compound & symmetry & functional & remark & net magnetic moment μ [Bohr magnetons per atom] \\
\hline
HgTiO3 & R3c & r²SCAN & - & 0.0 \\
Li3Ru2ZnP3 & P4/nmm, #129 & r²SCAN & - & 0.0 \\
Fe2Co2RhIr3 & R3m, #160 & r²SCAN & - & 1.9 \\
Sr2ScMoO6 & P-1, #2 & r²SCAN+U & - & 0.0 \\
Li2Rh3In2 & R-3m & r²SCAN+rVV10 & - & 0.0 \\
CsNaBiSb & P212121, #19 & r²SCAN+rVV10 & - & 0.0 \\
CsYBr3 & P63/mmc, #194 & r²SCAN+rVV10 & - & 0.0 \\
CsBaZrF7 & Cmcm, #63 & r²SCAN & - & 0.0 \\
MgZnS2 & I-42d, #122 & r²SCAN+rVV10 & - & 0.0 \\
YbIrAs & P-62m & r²SCAN & - & 0.1 \\
Th2IrP2 & I4/mmm, #139 & r²SCAN & - & 0.0 \\
KPF6 (potassium hexafluorophosphate) & F-43m, #216 & PBE0 & - & 0.0 \\
BaSr2SnSe4 & P4/mmm, #123 & r²SCAN & - & 0.0 \\
Rb2SeBr6 & Fm-3m, #225 & r²SCAN+rVV10 & - & 0.0 \\
NaYHf2O6 & Imm2, #44 & r²SCAN & - & 0.0 \\
Ho5In3 & I4/mcm, #140 & PBEsol & 4f moments left out & 0.0 \\